Simulation summary

According to PET-OMAD-S (machine-learned potential), CdIn2SiO6 (R3) (+1.5% uniaxial strain along [0001]) has an energy relative to the unstrained cell of 1.687 meV/atom and a uniaxial stress, positive in tension of 3.068 GPa. According to GGA-PBEsol, Ag2CdSnSe4 (Ama2) (remark: doubtful: it relaxed to a cell whose proportions differ from the given one's by over 8%) has a volume of 27 Å³ per atom. At the TM level, Cu5Ag (P-3m1, #164) (remark: doubtful: it includes the strain energy of another functional's geometry) shows a formation energy of 0.1 eV per atom. According to PET-OMat-S (machine-learned potential), AgPS (Pnma, #62) has a shear modulus (Hill average) of 18.49 GPa, a Young's modulus (Hill average) of 49.64 GPa, a Poisson's ratio (Hill average) of 0.342, a longitudinal speed of sound in a polycrystal of 4.163 km/s, a transverse speed of sound in a polycrystal of 2.039 km/s and an elastic Debye temperature of 246.1 K.